Calculated properties

| crystal | symmetry | case | functional | remark | isotropic ¹¹⁵In hyperfine coupling a [MHz] | axial ¹¹⁵In hyperfine coupling b (A∥ = a + 2b) [MHz] |
|---|---|---|---|---|---|---|
| cubic diindium trioxide | - | Zn–H complex ($\mathrm{Zn_{In}}$–$\mathrm{H_{i}}$), charge +1, spin 1/2, on the In site with 6 O at a mean 2.19 Å, about C1 symmetry, nucleus: In with 6 O at 2.12 to 2.27 Å, 2.27 Å from the atom with the most spin | DFT-HSE06 | the isotropic part lacks core polarization | -51.1 | -2.15 |
| InGaZnO4 | P2/m | Li on Zn's site next to Si on Ga's site, Ga and Zn ordered in rows, charge +1, spin 1/2, about C1 symmetry, nucleus: In with 6 O at 2.15 to 2.25 Å, 3.11 Å from the atom with the most spin | r2SCAN on HSE06 geometries | the isotropic part lacks core polarization | -13.6 | -0.43 |